crystal, space group, theory, heat of formation [eV/atom]
Pb4Mg2Ge2SeS7, Fmm2, r2SCAN meta-GGA, -0.73
Ni₃Ag₃Au₂In₁₆, I222, SevenNet-l3i5 (machine-learned potential), -0.10